formula, system, functional, remark, result
amorphous InGaZnO4 of low density (5.53 g/cm³), "O atom (of a hydroxyl; neighbours Ga at 2.05 Å (which has 4 O), In at 2.30 Å (6 O), In at 2.39 Å (5 O); H at 0.987 Å; 0.99 Å from the defect) at an O vacancy holding two H (charge +2; as one H on metal and a hydroxyl; the missing O was bonded to 2 In, 1 Ga and 1 Zn; nearest metals Ga at 1.7 Å, Zn at 2.0 Å, In at 2.6 Å, In at 2.9 Å and Ga at 3.1 Å)", r2SCAN ΔSCF, "a learned potential made the glass; without the cell's charged background, about 0.2 eV higher per unit of positive charge", core-level O 1s binding-energy shift (relative to its element's mean in the defect-free film) 1.72 eV
SiO2/Si0.75Ge0.25(110) stack with the Si0.75Ge0.25 coherently strained to silicon, O atom (bonded to 2 Si at 1.60 to 1.61 Å with an angle of 166°; 2.5 Å from the defect's centre; 0.4 Å into the amorphous SiO2 from the interface) at interstitial O (charge 0; 0.3 Å into the Si0.75Ge0.25 from the interface) in a stack, r2SCAN ΔSCF on HSE06 geometries, atoms' shifts narrowly missed their lab check; one small model of the interface, core-level O 1s binding-energy shift (relative to the mean line inside the amorphous SiO2 without the defect) -0.79 eV
Al2O3 on GaN(0001), O atom (bonded to 3 Al at 1.72 to 1.89 Å; 3.7 Å from the defect's centre; 2.9 Å into the amorphous Al2O3 from the interface at the Ga face (0001) of GaN) at an O vacancy (charge 0; 2.7 Å into the amorphous Al2O3 from the interface at the Ga face (0001) of GaN) in a stack, r2SCAN ΔSCF on HSE06 geometries, atoms' shifts narrowly missed their lab check; one small model of the interface; the glass has partly ordered, core-level O 1s binding-energy shift (relative to the mean line inside the amorphous Al2O3 without the defect) -0.67 eV
SiO2 on diamond(111), O atom (bonded to 2 Si at 1.60 Å with an angle of 153°; 4.9 Å into the amorphous SiO2 from the interface) in a stack, PBEsol ΔSCF on HSE06 geometries, atoms' shifts narrowly missed their lab check; one small model of the interface, core-level O 1s binding-energy shift (relative to the mean line inside the amorphous SiO2) -0.02 eV; initial-state part of the O 1s shift (relative to the mean line inside the amorphous SiO2) -0.04 eV; final-state (screening) part of the O 1s shift (relative to the mean line inside the amorphous SiO2) 0.02 eV
amorphous HfO2 bearing 6.7 OH groups per square nanometer, "O atom (in CO2; bonded to C; accepting an H bond from O) of reacted CO2 (turned into CHO3 (with OH from the slab, on Hf)), coverage 0.84 per nm²", PBEsol ΔSCF on r2SCAN+rVV10 geometries, "not checked against measurements; one small patch, and a learned potential made the glass; other products may be lower", core-level O 1s binding-energy shift (relative to O bonded to C in gaseous CO2) -5.50 eV
O-enriched TiN(001)/monoclinic HfO2(010)/TiN(001) heterostructure (O excess of 3.7 nm⁻²), O atom (bonded to 3 Hf at 2.00 to 2.08 Å; 3.1 Å from the defect's centre; 4.4 Å into the monoclinic HfO2(010) from the electrode's outer plane) at interstitial O (1.7 Å into the monoclinic HfO2(010) from the electrode's outer plane) in a stack, LAK ΔSCF on r2SCAN geometries, atoms' shifts narrowly missed their lab check; one small model of the interface; includes a wider rearrangement of the stack; the shift's zero is unsure by a few tenths of an eV, core-level O 1s binding-energy shift (relative to the mean line 3 to 5.5 Å from the metal in the monoclinic HfO2(010) without the defect) -0.15 eV
a-HfO2/a-Al2O3 stack, O atom (bonded to 1 Al at 1.74 Å and 2 Hf at 1.99 to 2.76 Å; 3.2 Å from the defect's centre; 1.3 Å into the amorphous Al2O3 from the interface) at an O vacancy (charge -2; 0.5 Å into the amorphous Al2O3 from the interface) in a stack, HSE06 ΔSCF, atoms' shifts narrowly missed their lab check; one small model of the interface, core-level O 1s binding-energy shift (relative to the same atom without the defect) -0.69 eV
A-lanthanum sesquioxide, "Ti(La) defect, charge +1, atom: O with 1 Ti at 1.83 Å and 3 La at 2.43 Å, 1.8 Å from the defect", HSE06 ΔSCF on r2SCAN geometries, such values missed their lab check, core-level O 1s binding-energy shift (relative to the same site in the perfect crystal) 1.40 eV; core-level O 1s binding-energy shift (relative to the mean over O's sites in the perfect crystal) 1.53 eV
a-In–Ga–Zn–O with cation ratio In:Ga:Zn = 1:3:2, "O atom (neighbours Ga at 1.83 Å (which has 4 O), Ga at 1.84 Å (4 O), Zn at 2.08 Å (5 O); 2.86 Å from the defect) at an O vacancy holding one H (charge -1; as H on metal; the missing O was bonded to 1 In and 2 Ga; nearest metals Ga at 1.8 Å, Ga at 2.0 Å, Ga at 2.8 Å, In at 3.0 Å and Zn at 3.3 Å)", HSE06 ΔSCF on r2SCAN geometries, "not checked against measurements; a learned potential made the glass; metals trap two of the electrons, and in HSE06 such forms are almost never as stable as charge +1; includes a lasting rearrangement of the glass; without the cell's charged background, about 0.2 eV higher per unit of positive charge", core-level O 1s binding-energy shift (relative to its element's mean in the defect-free film) -0.49 eV
W(110) (clean surface), "O atom (in C8H10O2Ru; bonded to C, and to W of the surface) of reacted tricarbonyl(2,3-dimethylbutadiene)ruthenium (split into C8H10O2Ru (on W) and CO (on W)), coverage 0.88 per nm²", r2SCAN ΔSCF on r2SCAN+rVV10 geometries, not checked against measurements; other products may be lower, "core-level O 1s binding-energy shift (relative to O bonded to C in gaseous Ru(dmbd)(CO)3, after adding the adsorbate-free surface's work function) -3.46 eV; initial-state part of the O 1s shift (relative to O bonded to C in gaseous Ru(dmbd)(CO)3, after adding the adsorbate-free surface's work function) -0.42 eV; final-state (screening) part of the O 1s shift (relative to O bonded to C in gaseous Ru(dmbd)(CO)3, after adding the adsorbate-free surface's work function) -3.04 eV"
"bare Si(100), with buckled dimers (p(2×2))", "O atom (in C5MoO5; bonded to C; O-C 1.15 Å; one of 3 alike) of reacted Mo(CO)6 (split into C5MoO5 (on Si) and CO (on Si)), coverage 0.85 per nm²", HSE06 ΔSCF on r2SCAN+rVV10 geometries, not checked against measurements; other products may be lower, core-level O 1s binding-energy shift (relative to O bonded to C in gaseous hexacarbonylmolybdenum) -1.43 eV
β-Si3N4(0001) with 6.0 F and 6.0 NH per nm², "O atom (in C4H12HfO4; bonded to C and Hf; accepting an H bond from N) of reacted Hf(OMe)4 (turned into C4H12FHfO4 (with F from the slab, on Si)), coverage 0.67 per nm²", r2SCAN ΔSCF on r2SCAN+rVV10 geometries, not checked against measurements; other products may be lower, core-level O 1s binding-energy shift (relative to O bonded to C and Hf in gaseous Hf(OMe)4) -0.34 eV; initial-state part of the O 1s shift (relative to O bonded to C and Hf in gaseous Hf(OMe)4) 0.61 eV; final-state (screening) part of the O 1s shift (relative to O bonded to C and Hf in gaseous Hf(OMe)4) -0.95 eV